Simulation summary

formula, space group, functional, calculated E_g (direct) [eV], calculated energy gap including spin-orbit interaction [eV]
Li₅InCl₈, No. 216, HSE06, 3.88, 3.84